Simulation summary

Formula & Space group & Case & Theory & Remark & Result \\
\hline
GaSb & F$\bar{4}$3m & in tension along [110], other stresses relaxed & r²SCAN & on a k-mesh that may miss the band edges & calculated band gap (at 12.5% tensile strain) 0.00 eV; calculated band gap (at 15% tensile strain) 0.00 eV; calculated band gap (at 17.5% tensile strain) 0.00 eV; calculated band gap (at 20% tensile strain) 0.00 eV; calculated band gap (at 20.6% tensile strain) 0.00 eV; calculated band gap (at 21.2% tensile strain) 0.00 eV \\
SiC & F$\bar{4}$3m & under a constant hydrostatic pressure of 4 GPa, in tension along [100], other stresses relaxed, stress and strain counted from the hydrostatic state & HSE06 on r2SCAN geometries & on a coarse k-mesh that may miss the band edges & band gap (at r2SCAN's highest stress) 0.06 eV \\
InAs & F-43m & under a constant hydrostatic tension of 2 GPa, in tension along [100], other stresses relaxed, stress and strain counted from the hydrostatic state & HSE06 on r2SCAN geometries & on a coarse k-mesh that may miss the band edges & band gap (at r2SCAN's highest stress) 0.00 eV \\